According to optB88-vdW, the (11-20) RbLiTeCl6 surface (P312) (9.9 Å film) has an ionization potential of 6.48 eV.
At the SOGGA level, a silver-on-nickel substitution in RuPt2NiAl4 (I4/mmm) (1 in 4) shows an energy of substitution of 1.11 eV.
At the SG4 level, NiAu2Zn3 (P4/mmm) shows an average DOS within approximately ±0.4 eV of the Fermi level of 0.354 states/eV per atom.
According to PBEsol0, a neutral interstitial fluorine atom in KNa2P (Pmmn) (32-atom cell) (remark: doubtful: a hybrid seldom loses a moment, so this one has probably kept a false state from its start) has a computed largest eigenvalue gap in the neighborhood of the Fermi level of 0.788 eV, a computed highest occupied to lowest unoccupied eigenvalue gap of 0.000 eV, a M_tot per cell of 0.000 μ_B and a largest single-site spin moment (m_max) of 0.193 μ_B.